Simulation summary

| formula | symmetry | method | spin polarization ratio at the Fermi energy (absolute value) [%] |
|---|---|---|---|
| UTcB₄ | Cmmm | r2SCAN | 0.0 |